DFT results

Task: estimate the DFT-PBEsol result for Pd₈AgZn₂ (Immm) (remark: without LO-TO splitting).
Answer: highest phonon wavenumber at q = 0 (without LO–TO splitting) 236 cm⁻¹

Task: estimate the DFT-PBEsol result for Sr₂SiO₄ (P2₁/m) (remark: without LO-TO splitting).
Answer: highest phonon wavenumber at q = 0 (without LO–TO splitting) 898 cm⁻¹

Q: What does MACE-MPA-0 (machine-learned potential) give for Ca₂ZnO₃ (Immm) (remark: without LO-TO splitting)?
A: The highest phonon wavenumber at q = 0 (without LO–TO splitting) is 448 cm⁻¹.

Q: What does PET-OMAD-S+D3(BJ) (machine-learned potential) give for In₆TeS₃Se₂ (Cm) (remark: without LO-TO splitting)?
A: The highest phonon wavenumber at q = 0 (without LO–TO splitting) is 301 cm⁻¹.